Calculated properties

formula & symmetry & functional & avg. distance from Bi to its 3 NNs [Å] \\
\hline
Ba4Zn4P2BiSbO2 & P1 & DFT-r2SCAN & 2.776 \\